When FePtCoNi5 (space group P4/mmm) is calculated with SevenNet-0 (machine-learned potential), the lowest Γ-point phonon frequency excluding acoustic modes (imaginary reported as negative) is 96.28 cm⁻¹.
When rhombohedral In5NP2As2 (space group R3m) (at 2 GPa) is calculated with GGA-PBEsol, the mean atomic volume is 23.7 Å³/atom.
When monoclinic ordered Rb1.25Na0.75S (space group Pm) is calculated with GGA-PBEsol, the transverse elastic wave velocity in the polycrystal is 1.822 km s⁻¹ and the θD from the mean sound velocity is 195.3 K.
We ran r²SCAN on AgIr7 (space group P4/mmm) (-0.5% biaxial strain in the (110) plane) and found that its electronic density of states near the Fermi level (within about 0.2 eV) is 0.842 states/eV per atom, its energy relative to the unstrained structure is 1.163 meV atom⁻¹ and its average of the two in-plane principal stresses (tension taken as positive) is -2.623 GPa.